Computed values

- CaMgGe (space group F-43m), -3% biaxial strain in the (111) plane: PBEsol calculated E_g^dir 0.981 eV